With ωB97M-V/SMD//B3LYP-D4, we obtain for water-induced Mo–O bond scission in aqueous MoO2(OH)-OMoO2OH (a molecular model of MoO3) (extra explicit H2O: 2, medium: pure water, reaction: hydrolysis) (remark: this method missed its lab check; the metal has fewer neighbors than in many solids, so may react far more easily than its film; the metal may hold too few waters; ωB97M-V's barriers on metals are below measured ones; forms with a further bridge, which can be much lower, were left out) a gas-phase electronic contribution to the activation free energy at 25 °C of -11.8 kJ/mol, a continuum solvation contribution to the Gibbs energy of activation at 25 °C of 49.8 kJ/mol, a ΔZPE‡ at 25 °C of -1.7 kJ/mol, a thermal enthalpy contribution to the Gibbs free energy of activation at 25 °C of -2.5 kJ/mol and a ΔG‡ − ΔH‡ at 25 °C (entropic term, −TΔS‡) of 4.1 kJ/mol.